First-principles data

formula  observed  theory  remark  result
iridium–gallium antimonide (110) interface  -  r²SCAN with HSE06 band edges  this method failed a lab check: a barrier's change between two contacts on one III–V crystal; this method failed a lab check: a barrier's change between two nitrides or other such compounds on Si or Ge  electron barrier 0.274 eV; hole barrier 0.264 eV
sodium antimonide (0001) covered by tantalum dioxide (110)  -  r²SCAN+rVV10 with HSE06 band edges  this method failed a lab check: a barrier's change between two metals on one substrate  electron barrier 0.752 eV; hole barrier 0.135 eV
I41md NbP(001) on I4/mmm SnF4(001)  -  r²SCAN+rVV10 with HSE06 band edges  this method failed a lab check: a barrier's change between two metals on one substrate  electron barrier -0.110 eV; hole barrier 5.65 eV
indium phosphide (110) covered by gold (110)  Au on InP: Schottky barrier for electrons 0.49 eV ((110) face, 300 K, n-type, chemically etched surface, I-V), Schottky barrier for holes 0.77 eV ((-1-1-1) face, 300 K, p-type, chemically etched surface, photoresponse)  r²SCAN+rVV10 with HSE06 band edges  this method failed a lab check: a barrier's change between two metals on one substrate  electron barrier 0.387 eV; hole barrier 0.995 eV
strontium oxide (100) covered by gold (111)  -  r²SCAN+rVV10 with HSE06 band edges  this method failed a lab check: a barrier's change between two metals on one substrate  electron barrier 3.15 eV; hole barrier 1.62 eV
magnesium oxide (100) covered by Ti5Si4 (001)  -  r²SCAN+rVV10 with HSE06 band edges  this method failed a lab check: a barrier's change between two metals on one substrate  electron barrier 2.61 eV; hole barrier 4.08 eV
I4/mcm TiSb2(112) on P-3m1 SrZn2As2(0001)  -  r²SCAN+rVV10 with HSE06 band edges  this method failed a lab check: a barrier's change between two metals on one substrate  electron barrier 0.667 eV; hole barrier 0.421 eV
lithium antimonide (110) covered by nickel diantimonide (010)  -  r²SCAN+rVV10 with HSE06 band edges  this method failed a lab check: a barrier's change between two metals on one substrate  electron barrier 0.809 eV; hole barrier 0.220 eV
HfPdSn (110) covered by ruthenium (10-10)  -  r²SCAN+rVV10 with HSE06 band edges  this method failed a lab check: a barrier's change between two metals on one substrate  electron barrier 0.332 eV; hole barrier 0.249 eV
vanadium (110)/SrO-terminated strontium titanate (001) interface  -  r²SCAN+rVV10 with HSE06 band edges  -  electron barrier 0.0441 eV
I4/mmm La2BiO2(103) on Fd-3m Si(110), fit 4  -  r²SCAN+rVV10 with HSE06 band edges  this method failed a lab check: a barrier's change between two metals on one substrate  electron barrier 0.590 eV; hole barrier 0.526 eV
tetragonal germanium dioxide (100) covered by nickel carbide (01-12)  -  r²SCAN+rVV10 with HSE06 band edges  this method failed a lab check: a barrier's change between two metals on one substrate  electron barrier -0.175 eV; hole barrier 3.93 eV
pentatantalum trisilicide–germanium (001) interface  -  r²SCAN with HSE06 band edges  -  electron barrier 0.579 eV; hole barrier 0.0741 eV
Be on ZnTe(001)  -  r²SCAN with HSE06 band edges  this method failed a lab check: a barrier's change between two contacts on one III–V crystal; this method failed a lab check: a barrier's change between two nitrides or other such compounds on Si or Ge  electron barrier 1.33 eV; hole barrier 0.625 eV
potassium–beryllium telluride (110) interface  -  r²SCAN with HSE06 band edges  this method failed a lab check: a barrier's change between two contacts on one III–V crystal; this method failed a lab check: a barrier's change between two nitrides or other such compounds on Si or Ge  electron barrier 0.766 eV; hole barrier 1.64 eV
lanthanum gallate (001) covered by FeCo (110), fit 2  -  r²SCAN+rVV10 with HSE06 band edges  this method failed a lab check: a barrier's change between two metals on one substrate  electron barrier 1.90 eV; hole barrier 3.61 eV
Fm-3m Au(110) on I-42d CdSiAs2(101)  -  r²SCAN+rVV10 with HSE06 band edges  this method failed a lab check: a barrier's change between two metals on one substrate  electron barrier 0.981 eV; hole barrier 0.472 eV
cubic zinc sulfide (110) covered by tantalum hemicarbide (01-11)  -  r²SCAN+rVV10 with HSE06 band edges  this method failed a lab check: a barrier's change between two metals on one substrate  electron barrier 0.953 eV; hole barrier 2.45 eV
silver copper sulfide (110) covered by dicobalt silicide (101)  -  r²SCAN+rVV10 with HSE06 band edges  this method failed a lab check: a barrier's change between two metals on one substrate  electron barrier 0.697 eV; hole barrier 0.432 eV
Fm-3m Pt(100) on Fm-3m SrO(100)  -  r²SCAN+rVV10 with HSE06 band edges  this method failed a lab check: a barrier's change between two metals on one substrate  electron barrier 2.73 eV; hole barrier 2.05 eV
gallium phosphide (100) covered by niobium phosphide (001)  -  r²SCAN+rVV10 with HSE06 band edges  this method failed a lab check: a barrier's change between two metals on one substrate  electron barrier 1.64 eV; hole barrier 0.573 eV
Fm-3m Pd(100) on Fm-3m NaCl(100)  -  r²SCAN+rVV10 with HSE06 band edges  this method failed a lab check: a barrier's change between two metals on one substrate  electron barrier 2.47 eV; hole barrier 4.21 eV
P63/mmc VP(10-10) on Fm-3m CaO(100)  -  r²SCAN+rVV10 with HSE06 band edges  this method failed a lab check: a barrier's change between two metals on one substrate  electron barrier 4.02 eV; hole barrier 1.29 eV
Cr3Si on BeTe(110)  -  r²SCAN with HSE06 band edges  this method failed a lab check: a barrier's change between two contacts on one III–V crystal; this method failed a lab check: a barrier's change between two nitrides or other such compounds on Si or Ge  electron barrier 2.01 eV; hole barrier 0.396 eV